Calculated properties

When rhombohedral ordered Cd0.8Zn0.2S (R3m) is calculated with r2SCAN+D4, the effective mass of electrons is 0.16 m_e. When trigonal Ba2CaTe3 (P-3m1) is calculated with SCAN+rVV10, the effective mass of electrons is 0.37 m_e. We ran PBEsol on scheelite lutetium niobate (I4_1/a) (remark: doubtful) and found that its effective mass of electrons is 2.12 m_e. When Ba4N2HI (R-3m) is calculated with LDA, the effective mass of electrons is 0.75 m_e.